With HSE06 on r²SCAN geometries, we obtain for a Ga atom (bonded to 4 O; 3.21 Å from the defect) at an O vacancy (charge +2; the missing O was bonded to 1 In, 1 Ga and 2 Zn; nearest metals Ga at 2.4 Å, In at 2.5 Å, Zn at 2.5 Å, Zn at 2.8 Å and Ga at 3.2 Å) in low-density amorphous structure of InGaZnO4 at 5.53 grams per cubic centimetre (remark: such values missed their lab check; a learned potential made the glass) a NQCC C_Q for Ga-71 of 15.6 MHz.